| crystal | system | theory | remark | standard Gibbs energy change at 25 °C [kJ mol⁻¹] |
|---|---|---|---|---|
| aqueous conversion of [Zn(C2H2N3)(C2H3N3)(H2O)4]⁺ (octahedral, singlet, ligand bound by 2 ring N, protonated at ring N) to [Zn(C2H3N3)2(OH)(H2O)]⁺ (tetrahedral, singlet, ligand bound by 2 ring N, protonated at ring N ×2) | balanced by liquid water; ligand, in any protonation state: 1,2,4-triazole | PBE0-D3(BJ)/SMD//B3LYP-D4 with no outer waters | not checked against measurements | -8.4 |
| aqueous conversion of [Fe(C2H3N3)2(H2O)4]²⁺ (octahedral, quintet, ligand bound by 2 ring N, protonated at ring N ×2) to [Fe(C2H3N3)2(H2O)3]²⁺ (trigonal bipyramidal, quintet, ligand bound by 2 ring N, protonated at ring N ×2) | balanced by liquid water; ligand, in any protonation state: 1,2,4-triazole | PBE0-D3(BJ)/SMD//B3LYP-D4 with no outer waters | not checked against measurements | 0.9 |
| aqueous conversion of [Hf(C4H5NO4)(OH)2(H2O)3] (dodecahedral, singlet, ligand bound by 1 amine N and 2 carboxyl O) to [Hf(C4H5NO4)(OH)2(H2O)] (octahedral, singlet, ligand bound by 1 amine N and 2 carboxyl O) | balanced by liquid water; ligand, in any protonation state: iminodiacetate | PBE0-D3(BJ)/SMD//B3LYP-D4 with no outer waters | not checked against measurements | -26.0 |
| aqueous conversion of [Bi(NO3)2(H2O)4]⁺ (dodecahedral, singlet, ligand bound by 4 O) to [Bi(NO3)2(H2O)6]⁺ (dodecahedral, singlet, ligand bound by 2 O) | balanced by liquid water; ligand, in any protonation state: nitrate | ωB97M-V/SMD//B3LYP-D4 with 12 explicit outer waters and a learned potential's vibrations | not checked against measurements; unsure by about 10 kJ/mol; a structure keeps a stray imaginary mode | 4.0 |
| aqueous conversion of [WF(OH)3(H2O)2] (distorted octahedral, triplet) to [WF(OH)3(H2O)] (trigonal bipyramidal, triplet) | balanced by liquid water | ωB97M-V/SMD//B3LYP-D4 with no outer waters | not checked against measurements | 2.2 |
| aqueous conversion of [VO(C4H4O6)(OH)(H2O)2] (distorted octahedral, singlet, ligand bound by 1 alcohol O and 1 carboxyl O, protonated at alcohol O and carboxyl O) to [VO(C4H4O6)(OH)(H2O)] (octahedral, singlet, ligand bound by 1 alcohol O, 1 alcohol OH and 1 carboxyl O, protonated at carboxyl O and coordinated alcohol O) | balanced by liquid water; ligand, in any protonation state: L-tartrate | r2SCAN-D4/SMD//B3LYP-D4 with no outer waters | not checked against measurements | 5.5 |
| aqueous conversion of [Hg(SO4)2(H2O)4]²⁻ (octahedral, singlet, ligand bound by 2 sulfuryl O) to [Hg(SO4)2(H2O)2]²⁻ (seesaw, singlet, ligand bound by 2 sulfuryl O) | balanced by liquid water; ligand, in any protonation state: sulfate | PBE0-D3(BJ)/SMD//B3LYP-D4 with no outer waters | not checked against measurements | -14.3 |
| aqueous conversion of [Cu(C4H2O4)(H2O)2]⁻ (T-shaped, singlet, ligand bound by 1 carboxyl O) to [Cu(C4H2O4)(H2O)]⁻ (T-shaped, singlet, ligand bound by 2 carboxyl O) | balanced by liquid water; ligand, in any protonation state: maleate | r2SCAN-D4/SMD//B3LYP-D4 with no outer waters | not checked against measurements | -3.0 |
| aqueous conversion of [Cd(C3H2O4)(OH)(H2O)3]⁻ (distorted trigonal bipyramidal, singlet, ligand bound by 1 carboxyl O) to [Cd(C3H2O4)(OH)(H2O)]⁻ (tetrahedral, singlet, ligand bound by 2 carboxyl O) | balanced by liquid water; ligand, in any protonation state: malonate | LC-ωPBE-D3(BJ)/SMD//B3LYP-D4 with no outer waters | not checked against measurements | -25.2 |
| aqueous conversion of [FeI2(H2O)4]⁺ (octahedral, sextet) to [FeI2(H2O)3]⁺ (trigonal bipyramidal, sextet) | balanced by liquid water | r2SCAN-D4/SMD//B3LYP-D4 with no outer waters | not checked against measurements | 11.9 |
| aqueous conversion of [Sc(C2H4NO2)2(H2O)3]⁺ (capped octahedral, singlet, ligand bound by 2 amine N and 2 carboxyl O) to [Sc(C2H4NO2)2(H2O)4]⁺ (dodecahedral, singlet, ligand bound by 2 amine N and 2 carboxyl O) | balanced by liquid water; ligand, in any protonation state: glycinate | ωB97M-V/SMD//B3LYP-D4 with 12 explicit outer waters and a learned potential's vibrations | not checked against measurements; unsure by about 10 kJ/mol | 10.0 |
| aqueous conversion of [Ru(C3H3O4)(H2O)4]⁺ (octahedral, singlet, ligand bound by 2 carboxyl O, protonated at carboxyl O) to [Ru(C3H3O4)(H2O)5]⁺ (octahedral, singlet, ligand bound by 1 carboxyl O, protonated at carboxyl O) | balanced by liquid water; ligand, in any protonation state: malonate | PBE0-D3(BJ)/SMD//B3LYP-D4 with no outer waters | not checked against measurements | 6.4 |
| the aqueous conversion of [Ce(C3H6NO3)(H2O)6]²⁺ (capped square antiprismatic, doublet, ligand bound by 1 alcohol OH, 1 amine N and 1 carboxyl O, protonated at coordinated alcohol O) to [Ce(C3H6NO3)(H2O)5]²⁺ (dodecahedral, doublet, ligand bound by 1 alcohol OH, 1 amine N and 1 carboxyl O, protonated at coordinated alcohol O) | balanced by liquid water; ligand, in any protonation state: L-serinate | r2SCAN-D4/SMD//B3LYP-D4 with no outer waters | not checked against measurements; Ce's f orbital was held fixed, which can move it by several kJ/mol | 7.2 |
| aqueous conversion of [Ca(C5H7O2)(OH)(H2O)3] (octahedral, singlet, ligand bound by 2 carbonyl O) to [Ca(C5H7O2)(OH)(H2O)4] (capped trigonal prismatic, singlet, ligand bound by 2 carbonyl O) | balanced by liquid water; ligand, in any protonation state: acetylacetonate | ωB97M-V/SMD//B3LYP-D4 with 12 explicit outer waters and a learned potential's vibrations | not checked against measurements; unsure by about 10 kJ/mol | 10.0 |
| the aqueous conversion of [HfCl3(H2O)4]⁺ (pentagonal bipyramidal, singlet) to [HfCl3(H2O)5]⁺ (dodecahedral, singlet) | balanced by liquid water | PBE0-D3(BJ)/SMD//B3LYP-D4 with no outer waters | not checked against measurements | 21.1 |
| aqueous conversion of [Y(C2H5O7P2)(H2O)6] (square antiprismatic, singlet, ligand bound by 2 phosphoryl O, protonated at alcohol O and phosphoryl O) to [Y(C2H5O7P2)(H2O)5] (dodecahedral, singlet, ligand bound by 3 phosphoryl O, protonated at alcohol O and phosphoryl O) | balanced by liquid water; ligand, in any protonation state: 1-hydroxyethane-1,1-diphosphonate | PBE0-D3(BJ)/SMD//B3LYP-D4 with no outer waters | not checked against measurements | -2.9 |